Simulation summary

r2SCAN meta-GGA gives Be on Ga's site next to S on O's site in beta-Ga2O3 [C2/m] (charge +1, on the Ga site with 4 O at 1.84 to 1.87 Å and the O site with 3 Ga at 1.84 to 1.94 Å) (remark: such values missed their lab check) an initial-state O 1s binding-energy shift from the perfect crystal (one atom 3.9 Å from the defect's centre, the 3rd highest in value of 3 sorts there) of 0.17 eV, an initial-state O 1s binding-energy shift from the perfect crystal (one atom 3.9 Å from the defect's centre, the 2nd highest in value of 3 sorts there) of 0.41 eV, an initial-state O 1s binding-energy shift from the perfect crystal (one atom 3.9 Å from the defect's centre, the highest in value of 3 sorts there) of 0.56 eV, an initial-state O 1s binding-energy shift from the perfect crystal (one atom 4.0 Å from the defect's centre) of 0.20 eV, an initial-state O 1s binding-energy shift from the perfect crystal (one atom 4.1 Å from the defect's centre) of 0.74 eV and an initial-state O 1s binding-energy shift from the perfect crystal (one atom 5.3 Å from the defect's centre) of 0.57 eV.

r²SCAN+rVV10 gives polar orthorhombic (Pca21) ZrO2 with Ge on 3.12% of the cation sites and Sn on 3.12% of the cation sites (stress-free, one quasi-random Zr30GeSnO64 cell, single domain, axis 1 the long one and 3 along the polarization as counted from fluorite) (remark: not checked against measurements) an elastic constant C44 of 83 GPa, an elastic constant C55 of 74 GPa and an elastic constant C66 of 113 GPa.

r²SCAN+rVV10 gives the etch step *AlF2 + HF(g) → *AlF2-F + H (on 1 O), where F is shared with Al (HF splitting its H-F bond; once the site has reacted with 2 HF) on pristine amorphous Al2O3 (at a site with one Al that starts bonded to F at 1.67, F at 1.75, O at 1.87, O at 1.89 and O at 1.94 Å, 1.11 nm² cell) (remark: not checked against measurements; a barrierless path may exist; a higher saddle may lie on the way; one patch of a glass that a learned potential made; the molecule first splits at other atoms; the saddle covers only a later part of the step) an activation barrier (from an intermediate) of 0.72 eV and a transition-state energy (relative to the separated reactants) of -0.54 eV.

CCSD(T)//ωB97X-D3(BJ) gives the homogeneous gas-phase protolytic reaction between Mo(NH2)2Cl3 and NH3 producing Mo(NH2)3Cl2 and HCl (remark: the same calculation in ωB97M-V missed its lab check on activation energies; the saddle lies below the separated products; its basis overbinds saddles with such heavy atoms, so the barrier is probably too low) an activation enthalpy at 298 K (from separated reactants, doublet path) of 6.4 kJ/mol.

r²SCAN with a full core hole gives an O atom (neighbours Ga at 1.84 Å (which has 4 O), Ga at 2.17 Å (5 O), In at 2.19 Å (7 O), In at 2.34 Å (5 O)) in indium gallium oxide (amorphous, 1 In per 2 Ga) (defect-free, quenched sample 4, rearranged to a lower form, 1 eV broadening, energy scale calibrated to ZnO's measured peak) (remark: not checked against measurements; a learned potential made the glass) a peak cross-section of the O K-edge absorption (1st of 2 peaks) of 1.15 Mb and a peak cross-section of the O K-edge absorption (2nd of 2 peaks) of 0.79 Mb.

ωB97X-D3(BJ) predicts that the exit-channel complex of the protolysis Rh(NH2)2F4(g) + NH3(g) → Rh(NH2)3F3(g) + HF(g) (quartet) has a H-F distance (bond that the reaction forms) of 0.99 Å and a H-F Mayer bond order (bond that the reaction forms) of 0.79.

HSE06 hybrid DFT predicts that an O vacancy with added 2 H near the interface of amorphous Al2O3 on β-Ga2O3(-201) (3.3 Å into the β-Ga2O3 from interface 1) (remark: one site in one model; shallow levels aren't counted; the passivant doesn't stay bonded at the defect; includes a wider rearrangement of the stack; its depth differs with its charge) has a stable charge with the Fermi level at the VBM of β-Ga2O3 of 4 e and a stable charge with the Fermi level at the CBM of β-Ga2O3 of 0.00 e.

r2SCAN meta-GGA predicts that Mg-doped Σ7 (321)[-111] symmetric tilt grain boundary in fcc Rh (one solute atom per 0.81 nm²) (remark: only its sign was checked against measurements; the host has moments that may be an artifact) has a Rice-Wang change in the work of separation per solute atom (negative if embrittling) (solute at its most stable site on either fracture surface) of -0.97 eV and a change in the work of separation per area (solute at its most stable site on either fracture surface) of -0.19 J/m².

CCSD(T)//ωB97X-D3(BJ) gives the gas-phase electron-impact dissociative ionization TeCl(NiPr2) + e⁻ → NiPr2⁺ (rearranged) + TeCl + 2e⁻ (remark: not checked against measurements) a thermochemical threshold energy at 0 K of 6.73 eV.

HSE06-D3(BJ)//r²SCAN+rVV10 predicts that the reaction Si2H6(g) → SiH3* + SiH3* (dissociative adsorption; SiH3 goes to the C atom and SiH3 to the Si atom) at an atom of a step's edge and the lower terrace's nearest (bare Si and bare C) on otherwise H-passivated 4H-SiC(000-1) surface with bilayer-high steps (2.62 nm² cell) (remark: not checked against measurements) has an adsorption energy before reaction (negative if bound) of -0.41 eV and a reaction energy (from the separated reactants to the product) of -3.01 eV.

rev-vdW-DF2//r²SCAN+rVV10 predicts that atomic N adsorbed on diamond(111), with one H on each top C atom (coverage 1.14 per nm², reacted: NH (with H from the surface, on C)) (remark: not checked against measurements; other products may be lower) has a reactive adsorption energy from the gas (negative if exothermic) of -3.03 eV.

a mean-field microkinetic model on r²SCAN+rVV10//rev-vdW-DF2 (worse than guessing on published processes) gives thermal ALD of Ni2Al3 on Al-terminated Ni2Al3(10-11) from Ni(dmap)2, then AlCl3, then H2 (doses: 10 Pa for 2 s then 100 Pa for 10 s then 100 Pa for 10 s, with 5 s purges, dmap: 1-dimethylamino-2-propoxide) (remark: this model missed its lab check; growth from the precursor alone may be false; the precursor already loosens a ligand as it lands; the model has no sink for the precursor's carbon, so any that stays limits growth; saturation is unsure, as dense layers rebuild the surface; no growth of Ni2Al3, with solid Al2O3 favoured; that may be false, as this functional puts deposition too far uphill) a net Al growth per cycle (100 °C) of 0.00 atoms/nm², a net Ni growth per cycle (100 °C) of 0.00 atoms/nm², a net Al growth per cycle (200 °C) of 0.00 atoms/nm² and a net Ni growth per cycle (200 °C) of 0.022 atoms/nm².

binary-encounter-Bethe (BEB) theory on Hartree-Fock orbitals with an ωB97M-V threshold predicts that gaseous SnCl3(OH) (name: trichloro(hydroxo)tin) (remark: this method missed its lab check) has a peak total electron-impact ionization cross section of 13.2 Å².

HSE06 hybrid DFT gives a Ga vacancy near the interface of an Al2SiO5 layer on a GaN(0001) substrate (1.5 Å into the GaN from interface 2, the N face, (000-1), of GaN against Al2SiO5, at a site bonded to 4 N) (remark: one site in one model) a net spin moment (charge state 0) of 3 μB, a shortest distance across the vacancy, N-N (charge state 0) of 3.37 Å and a largest Hirshfeld spin of one atom, on N (charge state 0) of 0.77 μB.

RPBE//rev-vdW-DF2 gives the elementary step SiH3Cl* → SiH3* + Cl* on δ-phase Ni2Si(100) in the b < a < c axis setting (Ni termination) with Si pre-adsorbed at 13.4 per nm² (1.05 nm² cell) (remark: not checked against measurements; the surface itself rearranges) a reaction energy (each species adsorbed separately) of -1.40 eV.

r2SCAN meta-GGA predicts that an O atom (bonded to 1 In, 1 Ga and 1 Zn; 2.68 Å from the defect) at interstitial H (charge +1; as a hydroxyl; nearest metals Ga at 2.5 Å, Ga at 2.5 Å, In at 2.8 Å, In at 2.8 Å and Ga at 3.2 Å) in InGaZnO4 with an amorphous structure (remark: not checked against measurements; a learned potential made the glass; includes a lasting rearrangement of the glass; without the cell's charged background, about 0.2 eV higher per unit of positive charge; with the core hole its sign may differ) has an initial-state O 1s binding-energy shift (relative to its element's mean in the defect-free film) of -0.39 eV and an initial-state O 1s binding-energy shift (relative to the same atom without the defect) of -0.23 eV.

HSE06 hybrid DFT predicts that an iron atom occupying a silicon lattice site in zinc-blende SiGe [F-43m] (an ordered alloy, charge -2, spin 2, about Td symmetry, nucleus: Ge with 4 Si at 2.40 Å, 8.21 Å from the atom with the most spin, mean of 24 alike) (remark: the isotropic part lacks core polarization) has an isotropic ⁷³Ge hyperfine coupling a of 0.97 MHz and an axial ⁷³Ge hyperfine coupling b (A∥ = a + 2b) of -0.01 MHz.

rev-vdW-DF2 predicts that the band of the antisymmetric C-H stretch of CH3 bonded to Si (the 3rd highest in wavenumber of 3 such; 2 modes per cell) at the reacting site after the step SiMe3(NMe2) → SiMe3* + NMe2* on bare GaN(10-10) surface with no adsorbates (1.0 nm² cell) (remark: the product may have lower forms) has a mean length of the stretching bonds of 1.108 Å.

r²SCAN on r²SCAN+rVV10 geometries gives a C atom (bonded to 3 C and Ru; C-C 1.43 to 1.52 Å, C-Ru 2.23 Å) of intact adsorbed (2,4-dimethylpentadienyl)(ethylcyclopentadienyl)ruthenium on bare RuAl(110) (coverage 1.00 per nm²) (remark: partly dissociated, with a bond stretched by over 18%) a Bader charge of C (ground state) of -0.02 e, a Bader charge of C (with the core hole, counting its charge) of -1.07 e and an adsorbate's gain of Bader electrons with the core hole (which overstates the charge transfer) of 0.92.

HSE06 hybrid DFT predicts that the titanium–silicon complex (Ti_{Al}–Si_{Al}) in wurtzite aluminum nitride [P63mc] (in its lowest form at each charge) (remark: a charge isn't stable at this strain; not checked against measurements) has a transition level above the valence band top at +2% biaxial strain in the (001) plane (0/-1) of 5.251 eV.

r2SCAN meta-GGA predicts that the gallium–gallium complex (Ga_{Zr}–Ga_{Zr}) in baddeleyite (zirconium dioxide) (in its lowest form at each charge) (remark: not checked against measurements) has a lowest principal value of the elastic dipole (positive if it expands the crystal) (charge 0) of -9.0 eV, a middle principal value of the elastic dipole (positive if it expands the crystal) (charge 0) of -6.4 eV and a highest principal value of the elastic dipole (positive if it expands the crystal) (charge 0) of 4.1 eV.

PBEsol on r²SCAN+rVV10 geometries gives Zn/F co-substituted anatase TiO2 with 1 Zn on the Ti sublattice and 2 F on the O sublattice per 16 f.u. (lowest arrangement found, stress-free, space group P-4m2, the ideal anatase cell's axes a ≤ b) (remark: this method missed its lab check) an optical permittivity along a of 6.35, an optical permittivity along b of 6.35 and an optical permittivity along c of 6.03.

HSE06 hybrid DFT predicts that an N atom (bonded to 2 Si at 1.72 Å and 1 Ga at 1.90 Å; 2.8 Å from the defect's centre; 1.2 Å into the amorphous Si3N4 from the interface at the metal face (0001) of Al0.25Ga0.75N) at an N dangling bond (backed by two Si and one Ga) (charge 0; spin moment 1 μB; 1.3 Å into the amorphous Si3N4 from the interface at the metal face (0001) of Al0.25Ga0.75N) in a stack of slab of Al0.25Ga0.75N with Si3N4-covered polar faces (remark: one small model of the interface; the carrier is trapped on other atoms nearby) has an intrinsic-atomic-orbital (IAO) charge of N (ground state) of -1.05 e.

r²SCAN+rVV10 gives a surface N atom (bonded to 4 Ta, and to Si of the adsorbate; 0.3 Å above the adsorbate-free surface's top heavy atom) beside intact adsorbed Si2Cl6 on distorted cubic TaN(100) without adsorbates (coverage 0.65 per nm²) (remark: the thin slab distorts; the surface is metastable, as it has a lower form; partly dissociated, with a bond stretched by over 18%) a shortest bond length N-Ta of 2.19 Å, a longest bond length N-Ta of 2.25 Å and a bond length N-Si (to the adsorbate) of 1.78 Å.

harmonic transition-state theory on RPBE//rev-vdW-DF2 gives the reaction Ir(cyclo[CH2CH2CHCHCH2CHCHCH])(Cp)* → Ir(Cp)* + cyclo[CH2CH2CHCHCH2CHCHCH]* on Ir(100) (remark: an adsorbate's ring lies on the surface, and has nearly left its metal; a much lower path may exist; an earlier saddle may be higher) a log10 of the forward rate constant in s⁻¹ (200 °C) of -1.0, a log10 of the forward rate constant in s⁻¹ (300 °C) of 1.5 and a log10 of the forward rate constant in s⁻¹ (400 °C) of 3.2.

rev-vdW-DF2 predicts that the transition state for diffusion of N into the Mo/Si-terminated tetragonal MoSi2(110) surface (the most weakly bound atom of an adsorbed layer of 9.3 N atoms/nm² (5 per cell), with the others left on the surface, between its most stable site on the surface and that up to 2.15 Å deep) (remark: the layer reconstructs the surface, and other reconstructions may be lower; a whole plane shifted sideways, so it may depend on the slab's size) has a largest displacement of a host atom (in the cell, from all its N atoms together) of 1.38 Å and a strain energy of the host lattice (in the cell, from all its N atoms together) of 3.53 eV.

ωB97M-V/C-PCM//B3LYP-D4 gives Al–O bond cleavage in AlCl2(H2O)-OAl(OH)2(H2O) (a cluster model of Al2O3) by H2O2 in aqueous solution with the reagent's O–O bond left intact (3 further explicit waters, etchant at 1 mol/L, a path on which the metal first binds the new group) (remark: this method missed its lab check; includes the metal's uptake of water; the metal may hold too few waters; forms with a further bridge, which can be much lower, were left out) a Gibbs energy of the reactant complex relative to the separated reactants (25 °C) of -47.6 kJ/mol, a Gibbs energy of the first transition state relative to the separated reactants (Al-O forms and H transfer, 25 °C) of -4.8 kJ/mol, a Gibbs energy of the intermediate relative to the separated reactants (with the bond whole and a new group other than water on the metal, 25 °C) of -39.5 kJ/mol, a Gibbs energy of the second transition state relative to the separated reactants (Al-O breaks, 25 °C) of 8.1 kJ/mol and a Gibbs energy of the product complex relative to the separated reactants (25 °C) of -16.8 kJ/mol.

harmonic transition-state theory on RPBE//rev-vdW-DF2 gives cleavage of SiH4* into SiH3* + H* on a tetragonal WSi2(112) slab terminated by Si and pre-covered by 4.8 CH3 per nm² (1.24 nm² cell) (remark: the saddle is mainly another motion than the bond's breaking; the reactant is unbound in this method, so this means little) a log10 of the forward rate constant in s⁻¹ (200 °C) of -3.7, a log10 of the forward rate constant in s⁻¹ (300 °C) of -1.3 and a log10 of the forward rate constant in s⁻¹ (400 °C) of 0.5.

PBEsol on r²SCAN geometries predicts that iridium diffusing interstitially in hexagonal Hf (hafnium) [P63/mmc] (remark: not checked against measurements; a lower path may be missing) has a solution energy at the highest saddle (against bulk Ir) of 1.38 eV.

PBEsol on HSE06 geometries gives the strontium–nitrogen complex (Sr_{La}–N_{O}) in hexagonal lanthana [P-3m1] (charge +3, spin 1/2, on the O site with 4 La at a mean 2.39 Å, about C1 symmetry, nucleus: O with 6 La at 2.60 to 2.80 Å, 3.23 Å from the atom with the most spin) (remark: the sign means little, as η is near 1) a quadrupole coupling eQVzz/h of ¹⁷O of 0.67 MHz.

binary-encounter-Bethe (BEB) theory on G0W0 levels//ωB97X-D3(BJ) gives gaseous YH(NHMe)2 (name: hydridobis(methylamido)yttrium) (remark: not checked against measurements) a total electron-impact ionization cross section at 10 eV of 0.787 Å², a total electron-impact ionization cross section at 12 eV of 2.14 Å², a total electron-impact ionization cross section at 15 eV of 4.34 Å², a total electron-impact ionization cross section at 20 eV of 8.23 Å², a total electron-impact ionization cross section at 30 eV of 13.2 Å² and a total electron-impact ionization cross section at 50 eV of 17.0 Å².

HSE06 hybrid DFT predicts that the vacancy–silver complex (V_{O}–Ag_{Zn}) in wurtzite zinc oxide [P63mc] (net spin 0 μB at charge +1 and 1 μB at charge 0) (remark: one charge is never the lowest (negative U); from an extrapolated curve; such values missed their lab check) has a relaxation energy (charge 0, from the geometry of charge +1) of 1.12 eV and a Huang Rhys factor (charge 0, from the geometry of charge +1) of 55.